compound	case	theory	remark	core-level C 1s binding-energy shift (relative to C bonded to 3 H and C in gaseous Hnacnac, 1.50 Å from its heavy neighbour) [eV]
OH-terminated α-cristobalite SiO2(101) bearing 4.9 single Si–OH groups per square nanometer	C atom (in C7H15N2, which has no bond to the surface; bonded to 3 H and C; one of 2 alike) of reacted N,N'-dimethyl-2,4-pentanediimine (enamine) (turned into C7H15N2 (with H from the slab, with no bond to the surface)), coverage 0.61 per nm²	HSE06 ΔSCF on r²SCAN+rVV10 geometries	not checked against measurements; other products may be lower	0.50